Crystal	Space group	System	Method	Remark	Result
alpha-quartz SiO2	P3221	Ge on Si's site next to interstitial F, charge 0, spin 1/2, about C1 symmetry, nucleus: O with 2 Si at 1.61 Å, 2.75 Å from the atom with the most spin	HSE06 hybrid DFT	HSE06, which gave the structure, may spread the hole too far	¹⁷O A_iso -6.20 MHz; A_dip(¹⁷O) (A∥ = A_iso + 2A_dip) -2.77 MHz; nuclear quadrupole coupling constant of ¹⁷O -5.57 MHz; electric field gradient asymmetry parameter 0.21; N↑ − N↓ in the atom's Voronoi cell 0.014 electrons; atomic s spin population ρs (PAW sphere) 0.001 electrons
baddeleyite-type HfO2	-	chromium atom occupying a hafnium lattice site, charge +2, spin 1, about C1 symmetry, nucleus: O with 3 Hf at 2.15 to 2.20 Å and 1 O at 2.38 Å, 2.96 Å from the atom with the most spin	HSE06 hybrid DFT	a lower, rearranged state exists	¹⁷O A_iso -25.8 MHz; A_dip(¹⁷O) (A∥ = A_iso + 2A_dip) -61.1 MHz; nuclear quadrupole coupling constant of ¹⁷O -12.7 MHz; electric field gradient asymmetry parameter 0.04; N↑ − N↓ in the atom's Voronoi cell 0.784 electrons; atomic s spin population ρs (PAW sphere) 0.012 electrons
α-Al2O3	-	defect pair of an oxygen interstitial and an oxygen interstitial, charge -1, spin 1/2, about C1 symmetry, nucleus: O with 3 Al at 1.80 to 1.86 Å, 2.19 Å from the atom with the most spin	DD-PBE0 on HSE06 geometries	this charge is never the stable one	¹⁷O A_iso -14.9 MHz; A_dip(¹⁷O) (A∥ = A_iso + 2A_dip) -8.97 MHz; nuclear quadrupole coupling constant of ¹⁷O 4.06 MHz; N↑ − N↓ in the atom's Voronoi cell 0.046 electrons